Computed values

amorphous In-Ga-Zn-O (In:Ga:Zn = 1:4:1), H atom (neighbours Ga at 1.56 Å (which has 3 O); nearest O at 2.66 and 2.74 Å; H at 2.25 Å) at an O vacancy holding two H (charge 0; as two H on metals; the missing O was bonded to 1 In, 1 Ga and 1 Zn; nearest metals Ga at 1.7 Å, Zn at 2.1 Å, In at 2.3 Å, Ga at 3.3 Å and Ga at 3.7 Å) by r²SCAN (remark: such values missed their lab check, which had only other elements; a learned potential made the glass) → quadrupole coupling C_Q of ²H 0.071 MHz, field-gradient asymmetry η 0.14
a-Ga-Zn-O (cation ratio Ga:Zn = 1:2), H atom (of a hydroxyl; nearest O at 0.969 and 2.31 Å; its O has Zn at 2.08 Å (which has 4 O), Zn at 2.21 Å (3 O), Zn at 2.24 Å (5 O)) at interstitial H (charge -1; as a hydroxyl; nearest metals Zn at 2.3 Å, Zn at 2.4 Å, Zn at 2.6 Å, Zn at 2.7 Å and Ga at 3.0 Å) by LAK on r2SCAN geometries (remark: such values missed their lab check, which had only other elements; a learned potential made the glass; metals trap two of the electrons, and in HSE06 such forms are almost never as stable as charge +1; includes a lasting rearrangement of the glass) → quadrupole coupling C_Q of ²H 0.298 MHz, field-gradient asymmetry η 0.04
a-In-Zn-O (cation ratio In:Zn = 1:5), H atom (of a hydroxyl; nearest O at 0.968 and 1.93 Å; its O has Zn at 1.98 Å (which has 4 O), Zn at 2.01 Å (5 O), Zn at 2.14 Å (5 O)) at interstitial H (charge -1; as a hydroxyl; nearest metals Zn at 2.2 Å, Zn at 2.3 Å, Zn at 2.4 Å, Zn at 2.4 Å and Zn at 2.5 Å) by r²SCAN (remark: such values missed their lab check, which had only other elements; a learned potential made the glass; metals trap two of the electrons, and in HSE06 such forms are almost never as stable as charge +1; includes a lasting rearrangement of the glass) → quadrupole coupling C_Q of ²H 0.280 MHz, field-gradient asymmetry η 0.02
a-In-Zn-O (cation ratio In:Zn = 1:3), H atom (neighbours Zn at 1.61 Å (which has 3 O), Zn at 2.04 Å (4 O), In at 2.31 Å (5 O); nearest O at 2.66 and 2.80 Å) at an O vacancy holding one H (charge +1; as H on metal; the missing O was bonded to 1 In and 3 Zn; nearest metals Zn at 1.7 Å, Zn at 2.2 Å, In at 2.2 Å, Zn at 2.5 Å and Zn at 3.2 Å) by LAK on r2SCAN geometries (remark: such values missed their lab check, which had only other elements; a learned potential made the glass) → quadrupole coupling C_Q of ²H 0.060 MHz, field-gradient asymmetry η 0.25